Formula & Space group & Case & Method & Remark & Calculated band gap [eV] & lab value \\
\hline
TaW$_2$Mo$_{13}$ & P4/mmm, No. 123 & - & GGA-PBEsol & - & 0.00 & - \\
HgCu$_3$S$_3$Te & P3m1, No. 156 & - & WC & - & 0.00 & - \\
MgV$_2$O$_4$ & Cmcm, No. 63 & alternating spin-up and spin-down (010) planes & HSE & doubtful & 2.19 & - \\
cubic Laves phase NbCo$_2$ & - & +3% [001] uniaxial strain & TM & - & 0.00 & unstrained NbCo2 (MgCu2 type, Fd-3m): band gap 0 eV (a metal, no gap) \\
ZrSnS$_2$Se$_2$ & P3m1, No. 156 & +2.4% equibiaxial strain in (0001) & HSE06@PBE & - & 1.40 & - \\
IrRh3 & Pm-3m & - & HSE & - & 0.00 & - \\
TlHBr2 & I4/mcm & +3% shear strain between [110] and [001] & HSEsol & - & 3.31 & - \\
C4H5BrClN3 & P-1 & - & optB86b-vdW & - & 2.38 & - \\
BeCu$_2$ZrS$_4$ & P1, No. 1 & - & B1WC & - & 1.83 & - \\
Zr$_4$SnSe$_{10}$ & C2/m, No. 12 & - & HSE06+D3(BJ) & - & 0.77 & - \\
Hf2Mo & C2/m & - & BLYP & - & 0.00 & - \\
YP$_5$ & P2$_1$/m, No. 11 & +1% [100] uniaxial strain & HSE & - & 0.70 & - \\